DFT results

VFe4AlSi2 (space group R3m)
functional: DFT (r2SCAN)
V/N: 10.7 Å^3/atom

As4Mg2SiSn (space group I-4), (100) in-plane biaxial strain of -2%
functional: PET-MAD-S 1.6 (machine-learned potential)
V/N: 25.1 Å^3/atom